Computed values

Formula & Symmetry & Case & Method & Theoretical band gap [eV] \\
\hline
Pb2CdSTe2 & P-3m1 & (11-20) surface, 4.3 Å film & HSEsol & 1.77 \\
In$_2$Ni$_2$Na & P$\bar{1}$, #2 & - & r²SCAN+rVV10 & 0.00 \\